Calculated properties

With harmonic transition-state theory on r²SCAN+rVV10//rev-vdW-DF2, we obtain for the reaction HCOOH* → HCOO* + H* on Ir(211) (remark: the same calculation in rev-vdW-DF2 missed its lab check on barriers) a log10 k_fwd (s⁻¹) at 200 °C of 11.2, a log10 k_fwd (s⁻¹) at 300 °C of 11.4, a log10 k_fwd (s⁻¹) at 400 °C of 11.7, a common logarithm of the rate constant of the back reaction in s⁻¹ per site, at 300 °C and unit coverages of -0.7 and a log10 of the reaction probability per incident gas molecule at 300 °C of 0.0.
Calculations on the step in which adsorbed CH2C(O)CHC(C)O and adsorbed O react to give adsorbed CHC(O)CHC(C)O and adsorbed OH on Mo(111) with harmonic transition-state theory on r²SCAN+rVV10//rev-vdW-DF2 (remark: the same calculation in rev-vdW-DF2 missed its lab check on barriers) yield a 200 °C forward rate constant per site at unit coverages, log10(k/s⁻¹) of -1.0, a 300 °C forward rate constant per site at unit coverages, log10(k/s⁻¹) of 1.5, a 400 °C forward rate constant per site at unit coverages, log10(k/s⁻¹) of 3.3 and a common logarithm of the rate constant of the back reaction in s⁻¹ per site, at 300 °C and unit coverages of 7.3.
With harmonic transition-state theory on r²SCAN+rVV10//rev-vdW-DF2, we obtain for the surface reaction CCC_ads → C2_ads + C_ads over Ru(0001) (remark: the same calculation in rev-vdW-DF2 missed its lab check on barriers; only an estimate, as no saddle converged) a log10 k_fwd (s⁻¹) at 200 °C of -0.9, a log10 k_fwd (s⁻¹) at 300 °C of 1.5, a log10 k_fwd (s⁻¹) at 400 °C of 3.2 and a common logarithm of the rate constant of the back reaction in s⁻¹ per site, at 300 °C and unit coverages of -2.1.
With harmonic transition-state theory on r²SCAN+rVV10//rev-vdW-DF2, we obtain for SiI3 transfer from adsorbed cyclo[CH(SiI3)CHCHCHCH] to the Si-terminated (011) surface of MnP-type RhSi (indexed with b < a < c) to leave adsorbed Cp (remark: the same calculation in rev-vdW-DF2 missed its lab check on barriers; a reactant or product has no intact minimum) a log10 k_fwd (s⁻¹) at 200 °C of 0.0, a log10 k_fwd (s⁻¹) at 300 °C of 2.5, a log10 k_fwd (s⁻¹) at 400 °C of 4.3 and a log10 of the reaction probability per incident gas molecule at 300 °C of 0.0.
Calculations on the reaction CH3CH(CH2)NCHCHNCH(CH3)CH3* → CH3CH(CH3)NCHCHNC(CH2)CH3* + H* on Ni-terminated δ-Ni2Si(100) (axes b < a < c) with harmonic transition-state theory on rev-vdW-DF2 (remark: this method missed its lab check on barriers) yield a log10 k_fwd (s⁻¹) at 200 °C of 6.7, a log10 k_fwd (s⁻¹) at 300 °C of 7.7, a log10 k_fwd (s⁻¹) at 400 °C of 8.4 and a common logarithm of the rate constant of the back reaction in s⁻¹ per site, at 300 °C and unit coverages of 3.8.
With harmonic transition-state theory on r²SCAN+rVV10//rev-vdW-DF2, we obtain for the bond scission of adsorbed RhCl(CO) that gives Rh(CO)* and Cl* on rhodium (111) (remark: the same calculation in rev-vdW-DF2 missed its lab check on barriers; the slab's lower magnetic state isn't used) a log10 k_fwd (s⁻¹) at 200 °C of 8.0, a log10 k_fwd (s⁻¹) at 300 °C of 8.8, a log10 k_fwd (s⁻¹) at 400 °C of 9.4 and a common logarithm of the rate constant of the back reaction in s⁻¹ per site, at 300 °C and unit coverages of 11.5.
Calculations on the surface step CH2C(ads) → CH2(ads) + C(ads) on C54-phase TiSi2(111) with Si termination with harmonic transition-state theory on optB88-vdW//rev-vdW-DF2 (remark: the same calculation in rev-vdW-DF2 missed its lab check on barriers) yield a log10 k_fwd (s⁻¹) at 200 °C of 0.2, a log10 k_fwd (s⁻¹) at 300 °C of 2.5 and a log10 k_fwd (s⁻¹) at 400 °C of 4.1.
Calculations on the reaction SiICH2CHCH2* → SiCH2CHCH2* + I* on Si-terminated PtSi(011) (axes b < a < c) with harmonic transition-state theory on RPBE//rev-vdW-DF2 yield a log10 k_fwd (s⁻¹) at 200 °C of 8.0, a log10 k_fwd (s⁻¹) at 300 °C of 8.8, a log10 k_fwd (s⁻¹) at 400 °C of 9.4 and a common logarithm of the rate constant of the back reaction in s⁻¹ per site, at 300 °C and unit coverages of 5.4.
With harmonic transition-state theory on r²SCAN+rVV10//rev-vdW-DF2, we obtain for the decomposition of chemisorbed or physisorbed SiI2 to surface-bound SiI and I on Ni/Si-terminated NiSi(111) (remark: the same calculation in rev-vdW-DF2 missed its lab check on barriers; the surface itself rearranges; a bond is so stretched that an adsorbate may be little more than its pieces; the saddle has no imaginary mode on a rigid slab; the barrier may be too low, as DFT didn't follow the whole path) a log10 k_fwd (s⁻¹) at 200 °C of 12.0, a log10 k_fwd (s⁻¹) at 300 °C of 12.1 and a log10 k_fwd (s⁻¹) at 400 °C of 12.1.
Calculations on *Mo(NH3)F6 → *MoF6 + *NH3 on β-Mo2N(001) (Mo/N-terminated) with harmonic transition-state theory on optB88-vdW//rev-vdW-DF2 (remark: the same calculation in rev-vdW-DF2 missed its lab check on barriers) yield a log10 k_fwd (s⁻¹) at 200 °C of 4.0, a log10 k_fwd (s⁻¹) at 300 °C of 5.8 and a log10 k_fwd (s⁻¹) at 400 °C of 7.1.